DFT results

| Formula | Symmetry | Theory | Remark | Maximum zone-center phonon frequency (no LO-TO splitting) [cm⁻¹] |
|---|---|---|---|---|
| Ag2ZnGeS4 | I-42m | PBEsol | without LO-TO splitting | 367 |